| formula | space group | case | functional | distance from Al to its nearest atom (in the bulk, charge -1) [Å] | Löwdin charge of Al (in the bulk, charge -1) [e] |
|---|---|---|---|---|---|
| cubic Si | Fd-3m, no. 227 | substitutional Al on the Si site at the 30° Shockley partial dislocation, Burgers vector 1/6⟨112⟩, line along ⟨110⟩, glide plane (111), core structure: glide set, with its core atoms paired along the line, one defect per 15.4 Å of line | r²SCAN | 2.41 | 0.04 |